Simulation summary

WRu<sub>2</sub>Ag (Fm-3m, cubic) was studied in DFT (PBEsol), where its lowest optical phonon at the zone centre (negative if imaginary) equals 118.0 cm⁻¹.
Within DFT (PBEsol), TaMo<sub>3</sub>N<sub>4</sub> (P-6m2, hexagonal) is found to have a bulk modulus of 374 GPa.